Computed values

AlBN2, free-standing 2D crystal | RPBE (remark: doubtful: it includes the strain energy of another functional's geometry) | ΔE_mix vs. isostructural 2D BN and 2D AlN 308.5 meV/atom
In2AlP2Sb (010) surface [Imm2], 4.3 Å thick film | HSE | conduction band minimum below the vacuum level 3.25 eV
CaPt3O4 [Pm-3n], neutral O vacancy, 32-atom cell, from the pure elements | GGA-PBEsol (remark: doubtful: it includes the strain energy of another functional's geometry) | E_form 3.07 eV
GaAl3SbAs3 [Amm2] | GGA-PBEsol | average volume per atom 24.4 Å³ per atom
InGa2AlO6 [R3], substitutional Pb on the In site, 1 out of 4 | RPBE | total magnetic moment per cell 0.926 Bohr magnetons | maximum local spin moment 0.223 Bohr magnetons
Be3ZnS2Se2 [R3m], (11-20) surface, 5.4 Å film | GGA-PBEsol | E_surf 0.52 J/m2
Pd2GaSb (100) surface [Pmn2_1], 7.5 Å thick film | GGA-PBEsol | mean nearest-neighbour distance 2.516 Å | film thickness (nucleus to nucleus) 6.062 Å | minimum interatomic distance 2.459 Å
YIrC2 (110) surface [Amm2], 8.5 Å thick film | GGA-PBE | IP 3.64 eV
ScInN2 [R-3m], neutral N vacancy, -2% biaxial strain in the (0001) plane (cubic {111}), 28-atom supercell, referenced to the pure elements | GGA-PBEsol | E_form 2.88 eV
HfZr3O8 [Pmm2], substitutional Ta on the Zr site (site 2 of 2), 1 out of 6 | optB86b-vdW (remark: doubtful: the moment doesn't fit the electron count, so bands are partly filled on this k-mesh) | total magnetic moment per cell 0.895 Bohr magnetons | maximum local spin moment 0.579 Bohr magnetons
InGa4PSb4 [Cm], (010) surface, 6.4 Å film | PBEsol+D3(BJ) (remark: doubtful: it includes the strain energy of another functional's geometry) | E_surf 0.83 J/m2
FeTi2S4 [C2/m] | LDA | DOS within ~0.2 eV of EF 0.525 states/eV per atom
YScN2 [P4/mmm], (110) surface, 11.8 Å film | LDA | WF 3.55 eV
MgSnAs2 [R3m], substitutional In on the Mg site, 14.3% In doping | GGA-PBEsol (remark: doubtful) | DOS within ~0.4 eV of EF 0.133 states/eV per atom
In3Al2GaN6 [Cm], (010) surface, 14.9 Å film | MACE-MPA-0 (machine-learned potential) | E_surf 1.30 J/m2
BaCdSbF (100) surface [P4/nmm], 4.6 Å thick film | GGA-PBE | E_surf 0.43 J/m2
IrNiGeSi [Pmm2], (110) surface, 9.1 Å film | GGA-PBEsol | E_surf 1.17 J/m2
Sr4MoWCr2O12 [I4/mmm] | GGA-PBE (remark: not the ground state) | DOS within ~0.4 eV of EF 0.270 states/eV per atom | spin polarization ratio near the Fermi energy 14.90 % | maximum local spin moment 2.223 Bohr magnetons
HfTiO4 [P21/m], N substituting for O (site 1 of 4), 1 in 16 | r²SCAN | lattice parameter a 6.167 Å | lattice parameter b 3.849 Å | unit-cell edge length c 9.373 Å | average bond length at the dopant site (3 nearest neighbors) 2.138 Å | change in cell volume per atom 0.128 %
Zr3TaTe8 [P2/m], free-standing 2D crystal, number of layers: 2 | PW91 (remark: doubtful) | DOS within ~0.2 eV of EF 0.469 states/eV per atom
Ga2AlAs3 [P3m1], Si substituting for Ga (site 1 of 2), 1 in 8 | HSE (remark: doubtful) | total magnetic moment per cell 0.000 Bohr magnetons | maximum local spin moment 0.000 Bohr magnetons
NbSnS4, sheet | GGA-PBEsol (remark: doubtful: the cell and its end members may not have kept one structure) | ΔE_mix vs. isostructural 2D SnS2 and 2D NbS2 77.97 meV/atom
Li3AgBe4P4 [I4mm], neutral P vacancy (site 2 of 3), 24-atom simulation cell, with respect to the elemental phases | RPBE (remark: doubtful: it includes the strain energy of another functional's geometry) | E_form 3.22 eV
HfTiSi2 (010) surface [Pmc2_1], 10.2 Å thick film | PET-OMAD-S (machine-learned potential) | E_surf 2.40 J/m2